r2SCAN on HSE06 geometries run on Si, interstitial Ta, charge 0, spin 1/2, about C3v symmetry, nucleus: Si with 4 Si at 2.34 to 2.35 Å, 4.53 Å from the atom with the most spin, mean of 3 alike (remark: sensitive to the k-mesh) finished: spin-up minus spin-down electron count in the atom's Voronoi cell = 0.006 electrons
DD-PBE0 on HSE06 geometries run on beta-Si₃N₄ [P6₃/m, No. 176], N-site As, charge +1, spin 1/2, on the N site with 3 Si at a mean 1.73 Å, about C3h symmetry, nucleus: Si with 3 N at 1.70 to 1.71 Å and 1 As at 2.18 Å, 2.18 Å from the atom with the most spin, mean of 3 alike (remark: this charge is never the stable one) finished: spin-up minus spin-down electron count in the atom's Voronoi cell = 0.013 electrons
PBEsol on HSE06 geometries run on monoclinic HfO₂ [P2₁/c, No. 14], Hf-site Si, charge +1, spin 1/2, about C1 symmetry, nucleus: Si with 5 O at 1.71 to 1.88 Å, part of the defect, 2.76 Å from the atom with the most spin finished: spin-up minus spin-down electron count in the atom's Voronoi cell = -0.005 electrons
DD-PBE0 on HSE06 geometries run on 4H-SiC [P63mc], interstitial W, 4H polytype, charge +1, spin 1/2, about C3v symmetry, nucleus: Si with 4 C at 1.88 to 1.89 Å, 3.67 Å from the atom with the most spin, mean of 3 alike finished: spin-up minus spin-down electron count in the atom's Voronoi cell = 0.006 electrons
HSE06 run on α-quartz SiO₂, N-N pair (N_O–N_O), charge -1, spin 1/2, about C1 symmetry, nucleus: Si with 2 N at 1.64 to 1.67 Å and 2 O at 1.65 Å, 1.67 Å from the atom with the most spin (remark: HSE06, which gave the structure, may spread the hole too far) finished: spin-up minus spin-down electron count in the atom's Voronoi cell = -0.018 electrons, s-orbital spin population in the atom's PAW sphere = -0.005 electrons, p-projected spin magnetization within the atom's PAW sphere = -0.014 electrons, d-orbital spin population in the atom's PAW sphere = 0.004 electrons